Calculated properties

- adsorbate-free Cu (111) facet, Co atom (in C4CoO4; bonded to 4 C, and to 3 Cu of the surface; one of 2 alike) of reacted Co2(CO)8 (split into 2 × C4CoO4 (on Cu)), adsorption density 1.14 nm⁻²: PBEsol ΔSCF on r2SCAN+rVV10 geometries (remark: not checked against measurements; other products may be lower; less sure for a transition metal in a compound) Co 2p3/2 CLS (reference: Co bonded to 5 C and Co in Co2(CO)8 gas, adsorbate-free surface WF added) -2.47 eV
- CH3OH* → CH2OH* + H* on Mo(321) precovered with 6.3 Br/nm², supercell area of 1.11 nm²: harmonic transition-state theory on RPBE//rev-vdW-DF2 (remark: the layer rearranges into a higher form than its reference, and a lower one may exist) log10(k1/s⁻¹), forward step, T = 200 °C 2.2, log10(k1/s⁻¹), forward step, T = 300 °C 4.0, log10(k1/s⁻¹), forward step, T = 400 °C 5.4, lg(k_rev/s⁻¹) at 300 °C, site-normalised, unit coverages 6.5
- Ni(EtCp)2 adsorbed on Ni/Si-terminated NiSi(111) precovered with 3.9 CH3 per nm², 1.54 nm² cell: rev-vdW-DF2 (remark: this method missed its lab check on clean surfaces) adsorption energy E_ads (negative = bound) -1.57 eV, weakening of adsorption relative to the clean surface (positive if weaker) 0.58 eV
- alpha-aluminum oxide (space group R-3c, rhombohedral), pair made of a carbon atom occupying an oxygen lattice site and a fluorine atom occupying an oxygen lattice site, +1 charge state, S = 1, near-C1 symmetry: PBEsol on HSE06 geometries (remark: the ground state is unsure) net spin magnetization summed over all Al sites 0.21 electrons, net spin magnetization summed over all C sites 1.34 electrons, net spin magnetization summed over all F sites 0.00 electrons, net spin magnetization summed over all O sites 0.45 electrons
- amorphous In-Ga-Zn oxide (In:Ga:Zn = 2:3:1), O atom (neighbours Ga at 1.83 Å (which has 4 O), Ga at 1.87 Å (4 O), In at 2.20 Å (6 O); 3.54 Å from the defect) at interstitial H (charge -1; as H on metal; nearest metals Zn at 1.6 Å, Zn at 1.8 Å, In at 2.6 Å, Ga at 3.1 Å and Ga at 3.4 Å): HSE06 ΔSCF on r2SCAN geometries (remark: not checked against measurements; a learned potential made the glass; usually not the lowest form at this charge; includes a lasting rearrangement of the glass; without the cell's charged background, about 0.2 eV higher per unit of positive charge) ΔBE(O 1s) relative to the O mean in the defect-free film 0.41 eV
- adsorbed tin cluster of 5 atoms on clean ZrN(100), unreacted on the surface: PBEsol (remark: the same calculation in r2SCAN+rVV10 missed its lab check) energy difference between heaped or upright and flat-lying structures (former minus latter) 0.37 eV
- amorphous In-Ga-Zn oxide (In:Ga:Zn = 1:3:6), random atom, defect-free: HSE06 ΔSCF on r2SCAN geometries (remark: not checked against measurements; a learned potential made the glass) O 1s ⟨ΔEb⟩ over 64 sites (zero at the mean O binding energy of the film without defects) -0.04 eV, O 1s core-level shift (CLS) from the mean O 1s BE of the defect-free film, minimum across 64 sites -1.24 eV, O 1s BE shift vs. the defect-free film's O mean (highest of 64 sites) 1.36 eV, site-to-site variation (1σ) in the O 1s core-level shift across 64 sites 0.47 eV, mean core-level binding-energy shift ΔEB of O 1s (8 sites bonded to 2 Ga and 1 Zn, zero at the O average of the defect-free film) 0.44 eV, mean core-level binding-energy shift ΔEB of O 1s (3 sites bonded to 2 Ga and 2 Zn, zero at the O average of the defect-free film) 0.68 eV
- attack of the HO2⁻ anion on the Si-N bond of the silicon nitride model cluster Si(NHSiH3)F2-NHSiH3 in aqueous solution, cleaving it with the O-O bond of the anion preserved, associative pathway, 3 additional explicit waters, etchant concentration 1 mol/L: ωB97M-V/SMD//B3LYP-D4 (remark: this method missed its lab check) electronic energy of the post-reaction complex with respect to the separated reactants -129.3 kJ/mol
- gaseous Zr(SiH3)(OMe)3, name: trimethoxo(silyl)zirconium: G0W0@ωB97X-D3(BJ)//ωB97X-D3(BJ) (remark: not checked against measurements) ionisation energy of occupied level 1, counted from the highest, degenerate levels grouped 8.5 eV, ionisation energy of occupied level 2, counted from the highest, degenerate levels grouped 10.5 eV, ionisation energy of occupied level 3, counted from the highest, degenerate levels grouped 10.9 eV, ionisation energy of occupied level 4, counted from the highest, degenerate levels grouped 11.4 eV, ionisation energy of occupied level 5, counted from the highest, degenerate levels grouped 11.5 eV, ionisation energy of occupied level 6, counted from the highest, degenerate levels grouped 15.3 eV
- aq. H2O2 oxidation of Si(OH)3-Ge(SiH3)3 (Si-Ge bond, SiGe cluster model), explicit solvation by 3 extra waters, 1 molar etchant, oxidation in more than one elementary step: r2SCAN-D4/SMD//B3LYP-D4 (remark: this method missed its lab check; in ωB97M-V/SMD it lies below a neighboring minimum, so is no barrier from that side) Gibbs free energy of the first transition state (Si-O bond formation and H transfer) relative to the separated reactants at 25 °C 53.7 kJ/mol
- amorphous InGaZnO_x (In/Ga/Zn molar ratio 3/1/1), In atom (bonded to 5 O; 2.83 Å from the defect) at an O vacancy (charge 0; the missing O was bonded to 4 In; nearest metals In at 1.9 Å, In at 2.3 Å, In at 2.6 Å, In at 2.6 Å and In at 2.8 Å): r²SCAN (remark: not checked against measurements; a learned potential made the glass; it may ionize in a larger cell; with the core hole its sign may differ) ΔEB(In 1s, initial state) with respect to the pristine-film In average -0.42 eV, In 1s binding energy shift without final-state effects, relative to the same atom in the absence of the defect 0.01 eV
- m-zirconium dioxide, pair made of a fluorine atom occupying an oxygen lattice site and a scandium atom occupying a zirconium lattice site, global-minimum configuration found for each charge state: HSE06 (remark: the supercell may bias an open shell's anisotropy; not checked against measurements) defect level E(+1/0) − Ev, hydrostatic strain with ΔV/V₀ = -1.5% 0.320 eV, defect level E(+1/0) − Ev, hydrostatic strain with ΔV/V₀ = +1.5% 0.345 eV, ε(+1/0) − E_VBM at -2% biaxial (001) strain 0.362 eV, ε(+1/0) − E_VBM at +2% biaxial (001) strain 0.357 eV, thermodynamic transition level ε(+1/0) relative to the valence band maximum, uniaxial stress along [100] giving -1% strain 0.338 eV, thermodynamic transition level ε(+1/0) relative to the valence band maximum, uniaxial stress along [100] giving +1% strain 0.319 eV
- an extra S atom in amorphous Ru50Ta50, in one cell, at the most stable site, with nearby atoms Ru 2.33, Ru 2.39, Ta 2.44, Ta 2.46, Ta 2.48, Ru 2.50, Ta 2.76, Ru 2.82 Å away: r²SCAN (remark: a learned potential made the glass) Bader charge QB of sulfur -1.12 e, approximate partial molar volume of sulfur (per atom) 12.1 Å^3, largest displacement magnitude among host atoms (on Ta) 1.03 Å
- the aqueous cleavage of the Si-O bond of Si(NH2)(OH)2-OSiH3 (a cluster model of silicon oxynitride) by two HF, 3 further explicit waters, etchant at 1 mol/L, its parts already together, associative path: r2SCAN-D4/SMD//B3LYP-D4 (remark: this method missed its lab check) ΔGRC relative to isolated reactants (T = 25 °C) -16.8 kJ/mol, first transition-state Gibbs energy referenced to infinitely separated reactants (silicon–fluorine bond formation and 2 hydrogen transfers, 25 °C) 0.1 kJ/mol, ΔG of the first intermediate (adduct) vs. separated reactants at 25 °C -48.6 kJ/mol, Gibbs free energy of TS2 (Si–F bond formation and 3 H transfers) relative to the separated reactants at 25 °C -6.9 kJ/mol, Gibbs energy ΔG of the 2nd intermediate (addition complex) relative to the infinitely separated reactants at 25 °C -48.0 kJ/mol, ΔG(separated reactants → TS3) at 25 °C with 3 H transfers in TS3 -31.8 kJ/mol
- layered hexagonal Al0.75Sc0.25N with its layers held flat and As on 4.17% of the anion sites, 0 GPa, Al36Sc12N46As2 quasirandom supercell, single configuration: LDA (remark: not checked against measurements) energy difference from the wurtzite phase, E − E_wurtzite 161.0 meV per formula unit
- parallel bilayer of CdI2-type ZnCl2 on PtS2 sliding from AbC AbC to AbC BcA stacking, atomic planes listed from the bottom, A/B/C for anions, layers strained to share one in-plane unit cell: rev-vdW-DF2 (remark: not checked against measurements; this method probably binds layers somewhat too strongly) Eb in AbC AbC stacking 15.17 meV/Å^2, barrier for layer sliding away from the AbC AbC registry 13.60 meV per unit cell, sliding barrier per area out of AbC AbC stacking 1.248 meV/Å^2, ΔE_slide out of AbC BcA stacking 12.13 meV per unit cell
- crystalline InAlP2 (P-4m2) with 6.8×10²⁰ cm⁻³ of Si impurities at 6.25% In-site occupancy, ordered alloy, periodically repeated neutral dopants, lattice constants fixed at the undoped r2SCAN values, no SOC: r²SCAN (remark: not checked against measurements) free-electron density normalized to the dopant density (n/N_dop) 1
- solid Bi(C7H14NS2)3 (C7H14NS2 has SMILES CCCCN(CC)C(=S)[S-]), molecular crystal, space group P-1, 2 formula units per primitive cell: rev-vdW-DF2 (remark: this method missed its lab check on differences between like compounds) ΔZPVE (solid → vapor) -4.6 kJ/mol
- a-SiO2 functionalized with OH at 4.1 groups/nm², Ru atom (bonded to 2 O of the surface) of the adsorbed product of the step O-H* + O-Ru(C5H5)* → (O)2Ru* + CpH (earlier: RuCp2 binds at O-H and loses Cp as CpH), adsorption density 0.69 nm⁻²: r2SCAN ΔSCF on r2SCAN+rVV10 geometries (remark: not checked against measurements; one small patch, and a learned potential made the glass; the surface is metastable, as it has a lower form; the product may have lower forms; less sure, as electrons probably drifted into a level that the hole pulls down; about the mean of a spin-split line; functionals disagree widely; less sure for a transition metal in a compound) core-level Ru 3d5/2 binding-energy shift (relative to Ru bonded to 10 C in gaseous RuCp2) 3.46 eV, final-state (screening) part of the Ru 3d5/2 shift (relative to Ru bonded to 10 C in gaseous RuCp2) 0.45 eV
- H3O⁺-mediated Si–O bond hydrolysis in Si(CH3)3–OH (low-k SiCOH cluster model) in aqueous solution, 3 additional explicit water molecules, 1 M etchant, direct pathway without adduct formation: ωB97M-V/C-PCM//B3LYP-D4 (remark: this method missed its lab check; a lower path may exist; probably too high, as the hydronium must stay beside the bond) effective activation Gibbs energy at 25 °C (maximum rise above the lowest preceding minimum, reactants included) 68.6 kJ/mol, log10(k_Eyring/s⁻¹) per bond at 25 °C with 1 mol/L etchant 0.8
- the reaction TaCp2* + H* → Ta(Cp)* + CpH* on Si-terminated TaSi2(10-12): RPBE//rev-vdW-DF2 (remark: this method puts whole depositions too far uphill) reaction energy with each species adsorbed separately -1.37 eV
- polar Pca2₁ HfO2 containing Sc on 6.25% of cation sites together with compensating O-site vacancies on 1.56% of O sites, (001) film, εxx = εyy = -1%, single SQS cell (Hf30Sc2O63), lowest unconstrained switching pathway found, 32 f.u. switched: HSE06 on r2SCAN+rVV10 geometries (remark: not checked against measurements; the path passes a structure below both polar states) energy barrier for polarization reversal 33.0 meV per formula unit
- amorphous In-Ga-O with In:Ga = 2:1, In atom (bonded to 6 O; 3.32 Å from the defect) at interstitial H (charge -1; as a hydroxyl; nearest metals In at 2.5 Å, Ga at 2.6 Å, In at 2.6 Å, In at 2.7 Å and In at 3.3 Å): r²SCAN (remark: such values missed their lab check, which had only other elements; a learned potential made the glass; metals trap two of the electrons, and in HSE06 such forms are almost never as stable as charge +1) ¹¹⁵In NQCC (C_Q) 114 MHz, quadrupolar asymmetry parameter ηQ 0.33
- amorphous In-Ga-Zn oxide (In:Ga:Zn = 2:1:3), O atom (bonded to 4 Zn; 2.44 Å from the defect) at interstitial H (charge -1; as H on metal; nearest metals Zn at 1.6 Å, Zn at 1.7 Å, Zn at 2.8 Å, Zn at 2.8 Å and Ga at 3.0 Å): LAK on r2SCAN geometries (remark: such values missed their lab check; a learned potential made the glass; usually not the lowest form at this charge) oxygen-17 quadrupolar coupling C_Q -2.57 MHz